formula; symmetry; system; method; remark; result; observed
YNiAl5; P4/mmm; Hf at the Y position, doped with 25% hafnium; hybrid DFT (HSE06); -; density of states within about 0.4 eV of the Fermi energy 0.256 states/eV per atom; -
ordered In2.5Ga0.5N2As; P1; -; SG4; -; density of states within about 0.4 eV of the Fermi energy 0.076 states/eV per atom; -
Ta2Si (ditantalum silicide); I4/mcm; Ge at the Ta position, 1 of 16 replaced; HSE12s; -; density of states within about 0.4 eV of the Fermi energy 0.441 states/eV per atom; -
Zr2V3Ru; P63/mmc; Hf at the Zr position, 1 of 12 replaced; BEEF-vdW; -; density of states within about 0.4 eV of the Fermi energy 1.067 states/eV per atom; -
La8Ge5Sb; I-4; neutral La vacancy (9-fold site), supercell size: 28 atoms; vdW-DF2; doubtful; density of states within about 0.4 eV of the Fermi energy 0.635 states/eV per atom; -
Y4ScP5; I4/m; -; vdW-DF2; -; density of states within about 0.4 eV of the Fermi energy 0.104 states/eV per atom; -
δ-Pd2Al3; -; Ge at the Pd position, doped with 8.33% germanium; DFT (PBEsol); -; density of states within about 0.4 eV of the Fermi energy 0.210 states/eV per atom; -
Sc2AgGa2; P4/mbm; -; DFT (r2SCAN); -; density of states within about 0.4 eV of the Fermi energy 0.589 states/eV per atom; -
YMnSi; Pnma; neutral Mn vacancy, supercell size: 24 atoms; DFT (PBEsol); -; "density of states within about 0.4 eV of the Fermi energy 0.824 states/eV per atom; spin polarisation in the vicinity of the Fermi level -6.07 %; net spin magnetization integrated over the cell 2.999 Bohr magnetons; maximum local spin moment 2.828 Bohr magnetons"; -
PtAuBi2; R-3m; neutral Au vacancy, supercell size: 28 atoms; AM05; -; density of states within about 0.4 eV of the Fermi energy 0.446 states/eV per atom; -
Nb2WSi3C6; P3m1; Sn at the C position (site 1 of 6), 1 of 24 replaced; DFT (PBEsol); -; density of states within about 0.4 eV of the Fermi energy 0.314 states/eV per atom; -
HfIr4Al3; P4/mmm; neutral Hf vacancy, supercell size: 32 atoms; DFT (PBEsol); -; density of states within about 0.4 eV of the Fermi energy 0.290 states/eV per atom; -
Ti2AlN; R3m; -; DFT (r2SCAN); -; density of states within about 0.4 eV of the Fermi energy 0.430 states/eV per atom; -
SrGe2P2; R-3m; S at the P position, 1 of 14 replaced; optB88-vdW; -; density of states within about 0.4 eV of the Fermi energy 0.198 states/eV per atom; -
Ca2Pd3AgAs4; P-4m2; Au at the Ag position, 1 of 4 replaced; DFT (PBEsol); -; density of states within about 0.4 eV of the Fermi energy 0.349 states/eV per atom; -
L12 Ni3Fe; Pm-3m; -; DFT (r2SCAN); -; "density of states within about 0.4 eV of the Fermi energy 0.603 states/eV per atom; spin polarisation in the vicinity of the Fermi level -60.24 %; maximum local spin moment 3.210 Bohr magnetons"; ordered moment = 3.1 μB (single crystal, for Fe, 300 K, atomically ordered, neutron scattering)